Calculated properties

HSE06 on r2SCAN geometries run on amorphous In-Zn oxide (In:Zn = 5:1), O atom (bonded to 4 In; 2.85 Å from the defect) at an O vacancy holding one H (charge +1; as H on metal; the missing O was bonded to 3 In; nearest metals In at 2.1 Å, In at 2.3 Å, In at 2.4 Å, Zn at 3.1 Å and In at 3.8 Å) (remark: such values missed their lab check; a learned potential made the glass) finished: C_Q(¹⁷O) = 2.78 MHz
RPBE run on Si dangling-bond defect of the Si_2O≡Si type near the interface of HfSiO4 on Si(001), 0.6 Å into the Si from interface 2, the lower (001) face of Si against HfSiO4, total charge 0, reaction: Si• + HCl → Si-Cl + H (remark: one path at one site in one model; an end point may not be fully relaxed; not checked against measurements) finished: reaction energy from isolated reactants to isolated products = 1.57 eV
HSE06 on r2SCAN geometries run on non-crystalline In–Ga–Zn oxide with [In]:[Ga]:[Zn] = 5:1:6, O vacancy with one H 2.7 Å away (charge 0; as H on metal; the missing O was bonded to 1 In and 3 Zn; the metals nearest to the vacant site are Zn at 1.9 Å, Zn at 2.0 Å, In at 2.2 Å, Zn at 2.2 Å and Zn at 3.1 Å) (remark: not checked against measurements; a learned potential made the glass; it may ionize in a larger cell; this form is never the stable one in HSE06) finished: second-moment width √M_2 of the full In, Ga and H ESR hyperfine envelope = 40.7 mT, square root of the second central moment of the full EPR spectrum due to In, Ga and H hyperfine interactions without the nucleus contributing most = 31.0 mT, spin participation ratio (as a fraction of a cell of about 160 atoms) = 0.086
HSE run on alpha-aluminium oxide (R-3c, #167), (V_{Al} + Ca_{Al}) complex, charge -3, spin 1/2, about C1 symmetry finished: spin population summed over all Al atoms = 0.00 electrons, spin population summed over all Ca atoms = 0.02 electrons, spin population summed over all O atoms = 0.99 electrons
r2SCAN+rVV10 on rescaled r2SCAN geometries run on hafnium(III) nitride (Fm-3m, #225), V_Hf–Br complex, Br next to 6 N and 4 Hf (remark: not checked against measurements; the small cell strains the interstitial, raising its energy) finished: ZPE-uncorrected E_bind(Br_i–vacancy) with attraction taken as positive = 5.26 eV, vacancy trap binding energy for the bromine interstitial (attraction positive, r2SCAN ZPVE included) = 5.27 eV
LDA on r2SCAN+rVV10 geometries run on short-circuited LaNiO3(001)/Hf0.5Zr0.5O2(001)/LaNiO3(001) capacitor with a polar Pca2_1 film and NiO2-terminated electrodes, 8 cation planes thick, ordered alloy, cubic perovskite LaNiO3 strained to fit the film, abrupt single-domain model, polarization counted from cubic fluorite (remark: not checked against measurements; the electrode is strained by up to 6.2%; an electrode reconstructed; a band edge is near the Fermi level in r2SCAN+rVV10, so carriers may spill into the film) finished: out-of-plane E-field in the film (negative if depolarizing) = 0.0 MV/cm
TASK run on interstitial N atom near the interface of a Si4O5N2 layer on Si(001), 1.5 Å into the Si from interface 2, bonded to 3 Si at charge +1, bonded to 2 Si at charge -1 (remark: one site in one model; includes a wider rearrangement of the stack; its rebonding leaves an atom further out short of a bond; the same calculation in HSE06 missed its lab check) finished: (0/-1) charge transition level above the Si VBM = 0.36 eV
CCSD(T)//ωB97X-D3(BJ) run on the gas-phase dissociation WCl5(OH) → WCl4(OH) + Cl (remark: not checked against measurements; some of this molecule's thresholds have a large triples correction) finished: bond dissociation energy D_0 = 2.07 eV
ωB97M-V/C-PCM//B3LYP-D4 run on the aqueous cleavage of the Si-O bond of Si(OH)2F-OSiH3 (a cluster model of SiO2) by H3PO4, 2 further explicit waters, etchant at 1 mol/L, associative path (remark: this method missed its lab check; in ωB97M-V/SMD it lies below a neighboring minimum, so is no barrier from that side) finished: ΔG‡ for Si-O bond cleavage via TS3 measured from the separated reactants at 25 °C = 49.0 kJ/mol
BEEF-vdW on rescaled rev-vdW-DF2 geometries run on inward diffusion of O into Si-terminated hexagonal MoSi2(10-11), 1.4 O atoms/nm², from its most stable site on the surface to that up to 2.15 Å deep (remark: not checked against measurements; the saddle leads to a state with a displaced host atom) finished: overall barrier height excluding zero-point energy = 2.64 eV
vdW-DF2 run on WCl5 on clean Pd(111), coverage 0.95 per nm², intact (remark: the program warned about an electronic state) finished: shortest bond from adsorbate W to surface Pd = 2.69 Å
r2SCAN with semicore states run on a-InZnO (In:Zn = 1:1), O atom (bonded to 1 In and 2 Zn at 1.93 to 2.05 Å), defect-free, quenched sample 6 (remark: such values missed their lab check; a learned potential made the glass) finished: C_Q(¹⁷O) = -2.07 MHz
transition-state theory on r2SCAN-D4//PBE0-D3(BJ) with Lindemann falloff run on gas-phase reaction Sc(Me-amd)3 → Sc(CH3NC(CH3)NCH2)(Me-amd) + HMe-amd, HMe-amd: N,N'-dimethylacetamidine, Me-amd: N,N'-dimethylacetamidinate (remark: the same calculation in ωB97M-V missed its lab check on main-group rates; the saddle lies below the separated products; a bond opens before this saddle, over an unknown barrier) finished: log10(k_max / s⁻¹) at 300 °C in 100 Pa N2, with k_max an upper bound on the rate constant = -7.1
PBEsol ΔSCF on r2SCAN+rVV10 geometries run on bare β-Si3N4(0001), N atom (bonded to 2 C and Zr) of intact adsorbed Zr(NMe2)4, coverage 0.67 per nm² (remark: its lab check passed, but had no case like this; the surface is metastable, as it has a lower form; partly dissociated, with a bond stretched by over 18%) finished: binding energy E_b of the nitrogen 1s level with respect to the vacuum level of the surface without adsorbates (calibrated to one measured line) = 403.60 eV, nitrogen 1s core-electron binding energy shift (ΔCEBE) from the same level in the substrate = 0.79 eV
ωB97M-V/SMD//B3LYP-D4 run on the first intermediate in the aqueous cleavage of the Si-Si bond of SiH2-SiH2 in the ring SiH2(SiH2)4 (a cluster model of amorphous silicon) by OH⁻, 3 further explicit waters, etchant at 1 mol/L, associative path; at this point: adduct finished: Wiberg bond index of the Si–Si bond to the leaving group = 0.95, IAO-derived charge of the silicon center = 0.44 e, IAO charge q(Si) of the leaving atom = 0.17 e, Wiberg bond index of the newly formed Si–O bond = 0.37
r2SCAN + harmonic transition-state theory run on a Si dangling bond (backed by three C) near the interface of Al2O3 on 4H-SiC(0001), 0.9 Å into the 4H-SiC from interface 1, the Si face, (0001), of 4H-SiC against Al2O3, total charge 0, reaction: Si-H → bare Si + H on a nearby anion (remark: one path at one site in one model; only H's modes are counted; no tunnelling; the same calculation in HSE06 missed its lab check) finished: deuterium kinetic isotope effect (k_H/k_D) on the forward rate constant at 125 °C = 2.3, deuterium kinetic isotope effect (k_H/k_D) on the forward rate constant at 400 °C = 1.8
r2SCAN with semicore states run on a-GaZnO (Ga:Zn = 1:1), O atom (bonded to 1 Ga and 2 Zn at 1.84 to 1.96 Å), defect-free, quenched sample 3 (remark: such values missed their lab check; a learned potential made the glass) finished: C_Q(¹⁷O) = 3.49 MHz
RPBE on r2SCAN+rVV10 geometries run on one Pb atom on unsupported monolayer h-BN with a hole formed by removing one N and its three neighbours, its 6 rim atoms each bonded to one H (remark: not checked against measurements; assumes that the spin changes freely) finished: through-sheet diffusion barrier from where the atom lands = 2.19 eV
PBEsol at r2SCAN's lattice run on zinc-blende gallium monoarsenide (F-43m, #216), (Be_{Ga} + As_{Ga}) complex, charge 0, Cs symmetry, local vibrational mode: the 3rd highest of 3 finished: ω_harm (64-site cell, 1 k-point) = 465 cm-1
r2SCAN with semicore states run on non-crystalline In–Ga–Zn oxide with [In]:[Ga]:[Zn] = 10:1:1, O atom (bonded to 4 In at 2.05 to 2.29 Å), defect-free, quenched sample 6 (remark: such values missed their lab check; a learned potential made the glass) finished: C_Q(¹⁷O) = 1.58 MHz
rev-vdW-DF2 run on CH3CH(CH2)CH3 adlayer on Al-terminated tetragonal D0₂₃ ZrAl3(110), 1.47 nm² cell (remark: not checked against measurements) finished: E_form per adsorbate (mean, 4.8 nm⁻², reference states CH4(g), H2(g)) = 2.22 eV, E_form per adsorbate (mean, 5.4 nm⁻², reference states CH4(g), H2(g)) = 2.48 eV
r²SCAN run on polar orthorhombic (Pca21) HfO2 with Y on 3.12% of the cation sites and H on 1.56% of the anion sites, stress-free, one quasi-random Hf31YO63H cell, uniform polarization reversal with oxygen crossing the cation planes, through Pbcm (remark: not checked against measurements) finished: activation barrier for ferroelectric switching = 177.1 meV per formula unit, energy difference between the reversed and initial states at fixed dopant positions = 0.0 meV per formula unit, half the switched polarization along c = 68.7 μC cm⁻²
r2SCAN+rVV10 run on one H2S molecule on suspended monolayer h-BN containing an 16-atom pore of four rings fused as in pyrene, edged by 10 atoms each terminated with one H, the relaxed defect's two sides differ, and one is called the upper, in its physisorption well on the upper side finished: d(S–H)_max in the molecule = 1.342 Å, maximum displacement magnitude u_max among sheet atoms = 0.42 Å, magnetic moment from the integrated net spin density = 0.00 μ_B
HSE run on interstitial H near the interface of Si3N4 on the polar faces of Al0.25Ga0.75N, 0.1 Å into the amorphous Si3N4 from interface 2, the N face, (000-1), of Al0.25Ga0.75N against Si3N4, bonded to 1 N at charge +1, bonded to 1 Si at charge -1 (remark: one site in one model; one charge is only metastable; the H stays a proton, with its electrons on the stack's own atoms; this method missed its lab check; includes rebonding) finished: vertical CTL from q = 0 to q = +1 with respect to the Al0.25Ga0.75N VBM = 1.43 eV, relaxation energy after the vertical transition from charge 0 to +1 = 3.70 eV, ΔQ = (Σ m_i ΔR_i²)^½ between charge states +1 and 0 = 10.2 amu^½ Å
r2SCAN+rVV10//rev-vdW-DF2 run on elementary step Cu(hfac)(cod)* → Cu(cyclo[CH2CH2CHCHCH2CHCHCH])(hfac)* + H* on θ-CuAl2(001) (Al termination) precovered with 1.6 CH3CH(CH2)CH3/nm², 1.83 nm² cell, cod: 1,5-cyclooctadiene, hfac: hexafluoroacetylacetonate (remark: the same calculation in rev-vdW-DF2 missed its lab check on clean surfaces' barriers; the layer has a lower arrangement that the search missed) finished: transition-state energy referenced to the vapour-phase reactant = -2.06 eV
r2SCAN-D4//ωB97X-D3(BJ) run on the gas-phase protolysis GeH2(OCH3)2 + CH3OH → GeH(OCH3)3 + H2 finished: enthalpy of reaction at 298 K = -42.2 kJ/mol
ωB97M-V//ωB97X-D3(BJ) run on gas-phase dissociative electron attachment e⁻ + Zr(SiMe3)(OMe)3 → Zr(OMe)3 + SiMe3⁻ (remark: not checked against measurements) finished: 0 K thermochemical limit for the reaction = 1.65 eV
HSE run on Ga dangling bond with three N back-bonds and added SH near the SiO2 interface on the polar faces of Al0.25Ga0.75N, 0.6 Å into the Al0.25Ga0.75N from interface 1, the metal face, (0001), of Al0.25Ga0.75N against SiO2 (remark: one site in one model; the site was built around H, so may be tight; a lower structure may be missing; the passivant also bonds to other atoms; the passivant doesn't stay bonded at the defect; the defect moves or rebonds away from this site; not checked against measurements) finished: E_bind (> 0 for bound) with respect to free SH•, E_F at VBM(Al0.25Ga0.75N) = 1.92 eV
r²SCAN run on antipolar Pbca-Hf0.25Zr0.75O2 with 6.25% of the host cations replaced by silicon, stress-free, one quasi-random Zr23Hf7Si2O64 cell (remark: not checked against measurements; a more distorted form of the stress-free polar phase is lower) finished: E − E_Pca2_1 = 25.5 meV per formula unit
BEEF-vdW on rev-vdW-DF2 geometries run on (111) face of bare gold, ordered monolayer of the phosphonic acid C6H7O3P (R-PO(OH)2 → RPO3* + H2, R = phenyl), 3.92 molecules per nm², 2 per cell (remark: not checked against measurements; without the herringbone reconstruction) finished: grafting energy per molecule from the vapour onto the ungrafted surface (favourable when negative) = 1.44 eV, surface work function prior to functionalisation = 5.39 eV
HSE run on amorphous Al2O3 on β-Ga2O3(-201), Al atom (bonded to 2 F at 1.78 to 1.92 Å and 3 O at 1.78 to 1.83 Å; bonded to the added F; 0.6 Å into the amorphous Al2O3 from the interface) at an O vacancy with added 2 F (charge 0; 0.9 Å into the amorphous Al2O3 from the interface) in a stack (remark: one small model of the interface; the glass has partly ordered) finished: ground-state intrinsic atomic orbital (IAO) charge on the aluminum atom = 1.38 e
LAK with a full core hole on r2SCAN geometries run on non-crystalline In–Ga–Zn oxide with [In]:[Ga]:[Zn] = 1:1:4, O atom (of a hydroxyl; neighbours Zn at 1.99 Å (which has 4 O), In at 2.17 Å (6 O), Ga at 2.27 Å (5 O); H at 0.982 Å; 0.98 Å from the defect) at interstitial H (charge +1; as a hydroxyl; nearest metals Zn at 2.3 Å, Ga at 2.6 Å, Ga at 2.7 Å, In at 2.9 Å and Zn at 2.9 Å) (remark: such values missed their lab check; a learned potential made the glass) finished: E_onset(with defect) − E_onset(without defect) for the same atom's O K-edge absorption = 1.63 eV, shift of the intensity-weighted mean energy of the O K-edge absorption vs. the same atom with the defect absent = 1.05 eV